{"formula": "lithium carbide (Li₂C₂)", "sg": "Immm", "xc": "r2SCAN meta-GGA", "density [g/cm³]": 1.35, "energy above competing phases [meV/atom]": 11, "cohesive energy [eV/atom]": 4.67, "observed": "density 1.31 g/cm³ (orthorhombic, X-ray)"}
{"formula": "tungsten osmium nitride (W₂OsN)", "sg": "P6̄m2", "xc": "DFT (PBEsol)", "density [g/cm³]": 19.11, "energy above competing phases [meV/atom]": -55, "states at Fermi level [per eV per atom]": 0.39}
{"formula": "intermetallic ReAl₆", "sg": "Cmcm", "xc": "r2SCAN meta-GGA", "density [g/cm³]": 5.17, "energy above competing phases [meV/atom]": 16, "cohesive energy [eV/atom]": 4.35, "states at Fermi level [per eV per atom]": 0.20, "observed": "density 5.1 g/cm³ (X-ray)"}
{"formula": "lithium tin telluride (Li₂SnTe₂)", "sg": "Pnma", "xc": "r²SCAN+rVV10", "density [g/cm³]": 4.75, "cohesive energy [eV/atom]": 3.08}
{"formula": "TiNi₈Rh₃Pt₅Zn₂Al₁₃", "sg": "P1", "xc": "r2SCAN meta-GGA", "density [g/cm³]": 9.09, "energy above competing phases [meV/atom]": 57, "cohesive energy [eV/atom]": 5.05, "states at Fermi level [per eV per atom]": 0.49}
{"formula": "(SF6)(F2)", "sg": "Cmcm", "xc": "r²SCAN+rVV10", "density [g/cm³]": 2.64, "cohesive energy [eV/atom]": 2.66}
{"formula": "intermetallic Ir₃₂ZnAl₃₁", "sg": "R3m", "xc": "r2SCAN meta-GGA", "density [g/cm³]": 13.58, "energy above competing phases [meV/atom]": 53, "cohesive energy [eV/atom]": 6.29, "states at Fermi level [per eV per atom]": 0.18}
{"formula": "Co5Zn2GaSi2", "sg": "P4mm", "xc": "r2SCAN meta-GGA", "density [g/cm³]": 8.28, "energy above competing phases [meV/atom]": 16, "cohesive energy [eV/atom]": 4.11, "states at Fermi level [per eV per atom]": 0.30}
{"formula": "strontium magnesium oxide (SrMg₂₃O₂₄)", "sg": "Fmmm", "xc": "HSE06 hybrid DFT", "density [g/cm³]": 3.70, "energy above competing phases [meV/atom]": 55}
{"formula": "In₈Ga₆AlMoF₃₂", "sg": "P2/m", "xc": "r2SCAN meta-GGA", "density [g/cm³]": 4.50, "energy above competing phases [meV/atom]": 60, "cohesive energy [eV/atom]": 4.11}
{"formula": "mercury fluoride (HgF₂)", "sg": "P4₂/mnm", "xc": "r²SCAN+rVV10", "density [g/cm³]": 8.10, "energy above competing phases [meV/atom]": 80, "cohesive energy [eV/atom]": 2.42, "observed": "HgF2 (Fm-3m): cohesive energy 2.25 eV per atom (heats of formation)"}
{"formula": "chromatite (CaCrO₄)", "xc": "r2SCAN meta-GGA", "density [g/cm³]": 3.17, "energy above competing phases [meV/atom]": -173, "cohesive energy [eV/atom]": 5.35, "observed": "density 3.12 g/cm³"}
{"formula": "intermetallic ThPt₃", "sg": "P6₃/mmc", "xc": "r2SCAN meta-GGA", "density [g/cm³]": 18.07, "energy above competing phases [meV/atom]": 11, "cohesive energy [eV/atom]": 6.89, "states at Fermi level [per eV per atom]": 0.27}
{"formula": "intermetallic Cu₂HgGa", "sg": "P4/nmm", "xc": "r2SCAN meta-GGA", "density [g/cm³]": 11.03, "energy above competing phases [meV/atom]": 148, "cohesive energy [eV/atom]": 2.71, "states at Fermi level [per eV per atom]": 0.28}
{"formula": "CaAl2Se4", "sg": "I-4", "xc": "r²SCAN+rVV10", "density [g/cm³]": 3.76, "energy above competing phases [meV/atom]": 50, "cohesive energy [eV/atom]": 4.28}
{"formula": "CsRb₃Y₄Ti₆O₂₀", "sg": "P1", "xc": "r2SCAN meta-GGA", "density [g/cm³]": 4.89, "energy above competing phases [meV/atom]": 17, "cohesive energy [eV/atom]": 6.35}